| Compound | Symmetry | Method | Result |
|---|---|---|---|
| orthorhombic GaNiY | Pnma | DFT (r2SCAN) | Im ε_inter at ħω = 0.5 eV 84; Im ε_inter at ħω = 0.75 eV 56; Im ε_inter at ħω = 1 eV 32; Im ε_inter at ħω = 1.25 eV 21; Im ε_inter at ħω = 1.5 eV 21; Im ε_inter at ħω = 2 eV 18 |
| tetragonal AgCuIn₂Pd₂Zr₂ | P4̄m2 | DFT (r2SCAN) | Im ε_inter at ħω = 3 eV 11; Im ε_inter at ħω = 5 eV 12 |
| CrMnCoGe | F-43m | DFT (r2SCAN) | Im ε_inter at ħω = 0.5 eV 20; Im ε_inter at ħω = 0.75 eV 13; Im ε_inter at ħω = 1 eV 10; Im ε_inter at ħω = 1.25 eV 10; Im ε_inter at ħω = 1.5 eV 15; Im ε_inter at ħω = 2 eV 16 |
| monoclinic IrLa₄Pd | P2₁/m | DFT (r2SCAN) | Im ε_inter at ħω = 0.5 eV 89; Im ε_inter at ħω = 0.75 eV 56; Im ε_inter at ħω = 1 eV 39; Im ε_inter at ħω = 1.25 eV 31; Im ε_inter at ħω = 1.5 eV 24; Im ε_inter at ħω = 2 eV 13 |